First-principles data

| Formula | Space group | Case | Functional | Result |
|---|---|---|---|---|
| Cu2HgS4Si | Pmn2_1 | Re at the Hg position, 1 out of 4 | HSE06 | a 7.516 angstrom; unit cell dimension b 6.544 angstrom; lattice constant c 6.226 angstrom; ⟨d_NN⟩ (dopant site, 4-fold coordination) 2.351 angstrom; ΔV_atom/V_atom -2.081 % |
| Ge5Si11 | Cm | - | r2SCAN | a 25.52 angstrom; unit cell dimension b 3.897 angstrom; lattice constant c 6.739 angstrom |
| Ta2WVS8 | P-6m2 | Bi substituting for S (site 4 of 4), 1 in 24 | r2SCAN+D3(BJ) | a 3.258 angstrom; lattice constant c 24.79 angstrom; ⟨d_NN⟩ (dopant site, 3-fold coordination) 2.914 angstrom; ΔV_atom/V_atom 1.876 % |
| GaInP2 | P-4m2 | - | r2SCAN | a 4.003 angstrom; lattice constant c 22.87 angstrom |
| Ce2Ga10Ni | I4/mmm | - | PBEsol | a 4.261 angstrom; lattice constant c 25.77 angstrom |
| Pt2Ta5V | P-4m2 | Cu at the Pt position, 1 out of 8 | r2SCAN | a 5.127 angstrom; lattice constant c 5.063 angstrom; ⟨d_NN⟩ (dopant site, 12-fold coordination) 2.823 angstrom; ΔV_atom/V_atom -0.566 % |
| La3Pt4Zn4 | C2/m | - | r2SCAN | a 8.567 angstrom; unit cell dimension b 14.45 angstrom; lattice constant c 4.143 angstrom |
| BaCl4Pd | Pbcn | Ag at the Pd position, 1 out of 4 | HSE06 | a 7.034 angstrom; unit cell dimension b 12.75 angstrom; lattice constant c 7.577 angstrom; ⟨d_NN⟩ (dopant site, 4-fold coordination) 2.431 angstrom; ΔV_atom/V_atom 0.763 % |
| Mg2Pb5S5Se2 | Cm | - | HSE06 | a 7.097 angstrom; unit cell dimension b 4.097 angstrom; lattice constant c 23.93 angstrom |
| Pd13Rh2 | P-1 | - | r2SCAN | a 4.780 angstrom; unit cell dimension b 6.168 angstrom; lattice constant c 8.277 angstrom; ρ 11.83 g cm⁻³; mean NN distance 2.731 angstrom; closest atom–atom distance 2.686 angstrom |
| BeHg3Te6Zn2 | Cm | - | r2SCAN | a 16.37 angstrom; unit cell dimension b 4.397 angstrom; lattice constant c 10.66 angstrom |
| Y2GaTe | R-3m | Lu substituting for Y, 1 in 14 | r2SCAN | a 4.109 angstrom; lattice constant c 22.57 angstrom; ⟨d_NN⟩ (dopant site, 6-fold coordination) 2.983 angstrom; ΔV_atom/V_atom -0.470 % |